Calculated properties

Task: estimate the DFT-HSE06 result for a complex of Hf-site Ti and an O vacancy in zircon-type HfSiO4 (charge -1, spin 1/2, about Cs symmetry, nucleus: Ti with 7 O at 2.11 to 2.27 Å, part of the defect and with the most spin) (remark: transition-metal guests' couplings missed their lab check; much of the isotropic part may be the PAW potential's error; the orbital term is left out, and may be large).
Answer: smallest-magnitude principal value of the ⁴⁷Ti hyperfine tensor 27.9 MHz, intermediate-magnitude principal value of the ⁴⁷Ti hyperfine tensor 28.8 MHz, ⁴⁷Ti hyperfine matrix eigenvalue with the largest absolute value 84.1 MHz and core contribution to A_iso(⁴⁷Ti) 64.5 MHz

Task: estimate the DFT-HSE06 result for a complex of Zr-site Ti and an O vacancy in monoclinic ZrO2 in #14 (charge +1, spin 1/2, on the O site with 3 Zr at a mean 2.09 Å, about C1 symmetry, nucleus: Ti with 6 O at 1.95 to 2.33 Å, part of the defect and with the most spin) (remark: transition-metal guests' couplings missed their lab check; much of the isotropic part may be the PAW potential's error; the orbital term is left out, and may be large).
Answer: smallest-magnitude principal value of the ⁴⁷Ti hyperfine tensor 9.08 MHz, intermediate-magnitude principal value of the ⁴⁷Ti hyperfine tensor 12.4 MHz, ⁴⁷Ti hyperfine matrix eigenvalue with the largest absolute value 59.8 MHz and core contribution to A_iso(⁴⁷Ti) 55.6 MHz

Q: What does DFT-HSE06 give for a complex of Si-site Mg and Si-site Ti in 4H-SiC in #186 (4H polytype, charge -1, spin 1/2, on the quasi-cubic site of Si and the quasi-cubic site of Si, about C1 symmetry, nucleus: Ti with 4 C at 1.92 to 2.03 Å, part of the defect, 4.97 Å from the atom with the most spin) (remark: transition-metal guests' couplings missed their lab check; much of the isotropic part may be the PAW potential's error; the orbital term is left out, and may be large)?
A: The smallest-magnitude principal value of the ⁴⁷Ti hyperfine tensor is 0.09 MHz, the intermediate-magnitude principal value of the ⁴⁷Ti hyperfine tensor is 1.08 MHz, the ⁴⁷Ti hyperfine matrix eigenvalue with the largest absolute value is 2.10 MHz and the core contribution to A_iso(⁴⁷Ti) is 1.98 MHz.

Task: estimate the DFT-HSE06 result for Mn on Ti's site in rutile TiO2 in P42/mnm (charge +1, spin 2, about C1 symmetry, nucleus: Ti with 6 O at 1.91 to 2.07 Å, 2.92 Å from the atom with the most spin, mean of 2 alike) (remark: hardly checked against measurements for such a metal; a lower, rearranged state exists).
Answer: smallest-magnitude principal value of the ⁴⁷Ti hyperfine tensor -1.21 MHz, intermediate-magnitude principal value of the ⁴⁷Ti hyperfine tensor -1.41 MHz, ⁴⁷Ti hyperfine matrix eigenvalue with the largest absolute value -1.97 MHz and core contribution to A_iso(⁴⁷Ti) -0.01 MHz